Calculated properties

Formula & Theory & Result \\
\hline
freestanding 1T-PtSe$_{2}$ monolayer with one S adatom & HSE06 & stable charge state at midgap Fermi level 0.00 e; only thermodynamically stable charge state 0.00 e \\
substitutional NH$_{3}$ on the Se site in a freestanding 2H-WSe$_{2}$ monolayer & dielectric-dependent range-separated hybrid r2SCAN & stable charge state at midgap Fermi level 0.00 e; most positive stable charge state 2 e; lowest stable charge state -1 e \\
Ru on Te's site in free-standing monolayer 2H-MoTe2 & rev-vdW-DF2 & stable charge state at midgap Fermi level 0.00 e \\
Co substituting for B in free-standing single-layer h-BN & dielectric-dependent range-separated hybrid r2SCAN & stable charge state at midgap Fermi level 0.00 e; most positive stable charge state 1 e; lowest stable charge state -1 e \\